First-principles data

Measurements on Cr5B3 (I4/mcm) find a formation enthalpy of -248.9 kJ/mol (tetragonal, 298 K). With r2SCAN, we obtain for Cr5B3 (I4/mcm) an E_form of -0.28 eV/atom. Calculations on U4Co4ZnAl (P4/m, tetragonal) with r2SCAN yield an E_form of -0.09 eV/atom. Calculations on Y2MoFe3 (R-3m, rhombohedral) with r2SCAN yield an E_form of 0.10 eV/atom. With r2SCAN, we obtain for Na3MoF6 (P21/c, monoclinic) an E_form of -2.87 eV/atom.